Calculated properties

According to PBEsol, silver-site gold (Au_Ag) (5-fold site) in intermetallic La₂Ag₃InAl₄ (P4̄m2) (1 out of 12) has an electronic DOS in a window of about ±0.4 eV centered on the Fermi energy of 0.467 states/eV per atom.
According to PBEsol, gold-site mercury (Hg_Au) (site 1 of 2) in intermetallic Mg₄Pd₅Au₄ (C2/m) (Hg doping level: 25%) has an electronic DOS in a window of about ±0.4 eV centered on the Fermi energy of 0.336 states/eV per atom.
According to HSE12s, InAlAsSb (Pmmn) has an electronic DOS in a window of about ±0.4 eV centered on the Fermi energy of 0.341 states/eV per atom.
At the rev-vdW-DF2 level, sulfur-site selenium (Se_S) (next to 3 Co and 1 S) in Co₃CuS₈ (cobalt copper sulfide) (R3̄) (1 out of 16) shows an electronic DOS in a window of about ±0.4 eV centered on the Fermi energy of 0.579 states/eV per atom.
At the PBEsol level, ScGaAl (Pnma) shows an electronic DOS in a window of about ±0.4 eV centered on the Fermi energy of 0.548 states/eV per atom, a shear modulus (VRH average) of 53.36 GPa, a modulus of elasticity (Hill average) of 133.8 GPa, a ν (Hill average) of 0.254, a speed of sound (longitudinal, polycrystalline) of 6.038 km/s and a transverse wave speed cT in a polycrystalline solid of 3.468 km/s.
According to HSE06, neutral oxygen at an interstitial site (Oᵢ) in intermetallic Sc₅Ir₃ (P6₃/mcm) (32-atom supercell) has an electronic DOS in a window of about ±0.4 eV centered on the Fermi energy of 0.566 states/eV per atom.
According to r2SCAN+rVV10, oxygen-site fluorine (F_O) in cubic quadruple perovskite CaMn₇O₁₂ (F doping level: 8.33%) (remark: not the ground state) has an electronic DOS in a window of about ±0.4 eV centered on the Fermi energy of 0.159 states/eV per atom, a near-EF spin polarization of 99.85 %, a net spin magnetisation per cell of 28 μB and a maximum site-projected spin moment of 3.591 μB.
According to r²SCAN, iron-site copper (Cu_Fe) (next to 1 B, 4 Fe, 1 Nb and 4 Ta) in TaNbFe₂B₂ (tantalum niobium iron boride) (Amm2) (1 out of 10) has an electronic DOS in a window of about ±0.4 eV centered on the Fermi energy of 0.349 states/eV per atom, a near-EF spin polarization of -19.54 %, a net spin magnetisation per cell of 19.2 μB and a maximum site-projected spin moment of 2.635 μB.
At the PBEsol level, intermetallic TaAg₃Pt₅ (Imm2) shows an electronic DOS in a window of about ±0.4 eV centered on the Fermi energy of 0.344 states/eV per atom.
According to r2SCAN+SOC, Nb₃SiN (Cmcm) (remark: doubtful: the average over energy may be far from the value at the Fermi level itself, and can even change the other way) has an electronic DOS in a window of about ±0.4 eV centered on the Fermi energy of 0.430 states/eV per atom.
At the r²SCAN level, ruthenium-site zinc (Zn_Ru) in WC-type RuB (Zn doping level: 5.56%) shows an electronic DOS in a window of about ±0.4 eV centered on the Fermi energy of 0.304 states/eV per atom.
At the r2SCAN+SOC level, Hf₂TiRh₂NiAl₃ (Amm2) shows an electronic DOS in a window of about ±0.4 eV centered on the Fermi energy of 0.464 states/eV per atom.
According to AM05, intermetallic Zr₅AlSn₃ (P6₃/mcm) has an electronic DOS in a window of about ±0.4 eV centered on the Fermi energy of 0.670 states/eV per atom.
According to HSE06, intermetallic Ba₂NiCu (R3m) has an electronic DOS in a window of about ±0.4 eV centered on the Fermi energy of 0.632 states/eV per atom.
According to revTPSS, Zr₂AgS₄ (zirconium silver sulfide) (I4₁/amd) has an electronic DOS in a window of about ±0.4 eV centered on the Fermi energy of 0.399 states/eV per atom.
According to HSE06, neutral germanium on the nitrogen site (Ge_N) (site 2 of 2) in Zr₈Ge₂C₃N₃ (P3̄m1) (48-atom supercell) has an electronic DOS in a window of about ±0.4 eV centered on the Fermi energy of 0.253 states/eV per atom.